DFT results

We ran ωB97X-D3(BJ) on gaseous SnBr2I⁻ (singlet, anion of: dibromoiodotin) and found that its Sn-Br distance (center to ligand) is 2.596 Å, its Sn-I distance is 2.788 Å, its Br-Sn-Br angle is 97 degrees, its smallest Br-Sn-I angle is 96 degrees and its largest Br-Sn-I angle is 97 degrees.